DFT results

monoclinic intermetallic Mg3Rh2Zn4(1 0 0) surface (C2/m), 16.6 Å slab | r2SCAN | γ_surf 1.49 J/m2
monoclinic TlSrO2Br(0 0 1) surface (P21/m), 16.4 Å slab | WC | calculated Eg^dir 1.878 eV
NbRh5Si (P4/mmm), Fe substituting for Rh (11-fold site), 1 in 20 | r2SCAN | lattice parameter along the a axis 3.904 Å | c 6.638 Å | average bond length at the dopant site (11 nearest neighbors) 2.677 Å | relative change in volume per atom -0.068 %
cubic ZrV3N4 (zirconium vanadium nitride) (Pm-3m) | r2SCAN | ΔHf -1.26 eV/atom
monoclinic LaBS3(1 0 0) surface (P21/m), 15.1 Å slab | PBEsol | E_vac − E_VBM 5.47 eV
tetragonal intermetallic BaAgIn6 (P4/mmm), neutral Ba antisite on the In site (next to 2 Ag and 3 In), 32-atom supercell, elemental reference states | r2SCAN+SOC | E_form 0.84 eV
tetragonal intermetallic ZrTiPd (P4/nmm) | SCAN | DOS within ~0.4 eV of EF 0.771 states/eV per atom
TiNi4 (I4/m) | r2SCAN+rVV10 | average volume per atom 11.2 Å³ per atom
tetragonal intermetallic Ni2AuIn (P4/mmm), neutral Ni vacancy, 32-atom supercell, elemental reference states | rMS-RPBEl (remark: doubtful: it includes the strain energy of another functional's geometry) | E_form 0.44 eV
Hf3Si (I4/mmm), (100) surface, 8.2 Å film | PBEsol | γ_surf 1.82 J/m2
MnFe4B2P (Fmmm), Cr substituting for Mn, 1 in 4 | PBEsol+DMFT | largest screened d-shell local moment in the paramagnetic phase 1.523 Bohr magnetons | instantaneous d-shell moment (maximum over sites) 2.358 Bohr magnetons
orthorhombic SrPbHf2O6 (strontium lead hafnium oxide) (Amm2), substitutional N impurity at the O site (site 4 of 4), substitution level 1/18 | r2SCAN0 (remark: doubtful) | calculated largest Eg near the Fermi energy 3.413 eV
orthorhombic intermetallic Ba2PtAuAl4(0 1 0) surface (Amm2), 8.5 Å slab | r2SCAN | nearest-neighbor distance averaged over all atoms 2.697 Å | film thickness t from the outermost nuclear positions 6.606 Å | min. internuclear distance 2.474 Å
BaMgAsH (P3m1) | TASK | hole effective mass mh* harmonically averaged over directions 0.701 m₀
intermetallic Ti2NiAl3, (10-10)-cut slab, thickness t ≈ 9 Å (ordered-cell indices), Cu substitution at the outermost Al sites | HSE06 | calculated Eg 0.00 eV
rhombohedral intermetallic RuNi2Cu2(10-11) surface (R-3m), 4.4 Å slab | r2SCAN+SOC | electron work function 4.66 eV
Rh2Cd5 (Pbam), neutral Ar interstitial, 28-atom cell, Rh-rich | r2SCAN | E_form 4.17 eV
monoclinic Sc6As5Se(0 1 0) surface (C2/m), 5.7 Å slab | r2SCAN+rVV10+SOC | calculated Eg 0.00 eV
orthorhombic PrAsTe(0 1 0) surface (Pnma), 4.1 Å slab | PBEsol | γ_surf 0.79 J/m2
cubic intermetallic NbIrPb (F-43m) | SevenNet-0 (machine-learned potential) | arithmetic mean of the Voigt and Reuss shear moduli 19.99 GPa | VRH Young's modulus 57.26 GPa | stiffness matrix element C11 178.9 GPa | stiffness matrix element C12 122.5 GPa | stiffness matrix element C44 15.85 GPa | Poisson's ratio (Voigt–Reuss–Hill average) 0.432
trigonal ordered Ga0.5Al0.5Te0.5S0.5 (P3m1), substitutional Bi impurity at the Te site, substitution level 1/9 | r2SCAN+rVV10 (remark: doubtful: the moment doesn't fit the electron count, so bands are partly filled on this k-mesh) | total magnetic moment per cell 0.556 Bohr magnetons | largest on-site spin moment 0.101 Bohr magnetons
hexagonal intermetallic Y2RuFe3(10-10) surface (P63/mmc), 4.4 Å slab | r2SCAN | magnetization M 1.36 Bohr magnetons per atom
sulvanite-type TaCu3Te4, substitutional Bi impurity at the Te site, substitution level 1/16 | N12 (remark: doubtful: it includes the strain energy of another functional's geometry) | energy of substitution 1.89 eV
tetragonal intermetallic Ti3Ni5 (P4/mmm) | WC | DOS within ~0.2 eV of EF 0.641 states/eV per atom